Formula & Symmetry & Method & Result \\
\hline
NaLi2IrCl8 & P-1 & r2SCAN+rVV10 & E(VB) − E(VB−1) in the spin channel of the valence-band maximum 0.00 eV \\
Na$_{2}$PbNiF$_{6}$ & C2/m, No. 12 & r2SCAN+U & E(VB) − E(VB−1) in the spin channel of the valence-band maximum 0.11 eV \\
CsBaCo2Br8 & P-1 & r2SCAN+U+rVV10 & E(VB) − E(VB−1) in the spin channel of the valence-band maximum 0.00 eV \\
Ra$_{2}$NiN$_{2}$ & I4/mmm, No. 139 & r2SCAN & E(VB) − E(VB−1) in the spin channel of the valence-band maximum 0.02 eV \\
Ba$_{2}$BiCoO$_{6}$ & I4/mmm, No. 139 & r2SCAN+U & E(VB) − E(VB−1) in the spin channel of the valence-band maximum 0.51 eV \\
Li2Mn2Cl7 & C2/m & r2SCAN+U+rVV10 & E(VB) − E(VB−1) in the spin channel of the valence-band maximum 0.01 eV \\
CrHfTaO$_{6}$ & P4$_{2}$nm, No. 102 & r2SCAN+U & E(VB) − E(VB−1) in the spin channel of the valence-band maximum 0.00 eV \\
Tl$_{2}$AgFeF$_{6}$ & R$\bar{3}$, No. 148 & r2SCAN+U & E(VB) − E(VB−1) in the spin channel of the valence-band maximum 0.19 eV \\
CmOI & P4/nmm, No. 129 & r2SCAN+rVV10 & E(VB) − E(VB−1) in the spin channel of the valence-band maximum 0.00 eV \\
RbPaV$_{2}$O$_{7}$ & P4/mmm, No. 123 & r2SCAN & E(VB) − E(VB−1) in the spin channel of the valence-band maximum 0.11 eV \\
KPuSn2Cl8 & P-1 & r2SCAN+rVV10 & E(VB) − E(VB−1) in the spin channel of the valence-band maximum 0.12 eV; ΔE to VB top of opposite spin 1.08 eV \\
PbNi(SeO$_{3}$)$_{2}$ & Cmc2$_{1}$, No. 36 & r2SCAN+U & E(VB) − E(VB−1) in the spin channel of the valence-band maximum 0.00 eV \\
C$_{14}$H$_{14}$Cl$_{2}$CoN$_{4}$ & P2$_{1}$, No. 4 & r2SCAN+rVV10 & E(VB) − E(VB−1) in the spin channel of the valence-band maximum 0.00 eV; ΔE to VB top of opposite spin 0.81 eV \\
FeSc$_{2}$SnO$_{6}$ & P1, No. 1 & r2SCAN+U & E(VB) − E(VB−1) in the spin channel of the valence-band maximum 1.21 eV \\
C$_{14}$H$_{8}$Cu$_{2}$N$_{14}$ & P2$_{1}$/c, No. 14 & r2SCAN+rVV10 & E(VB) − E(VB−1) in the spin channel of the valence-band maximum 0.00 eV \\
Rb2VBr4Cl2 & I4/mmm & r2SCAN+U+rVV10 & E(VB) − E(VB−1) in the spin channel of the valence-band maximum 0.17 eV \\